Computed values

Formula & Symmetry & Case & Theory & Magnetic moment [μB/atom] \\
\hline
Li$_2$MnCl$_4$ & No. 121 & +2.4% biaxial strain in (001), no Poisson relaxation & LDA & 0.71 \\
Mo$_3$Co$_3$Ni$_2$ & No. 25 & - & r2SCAN & 0.63 \\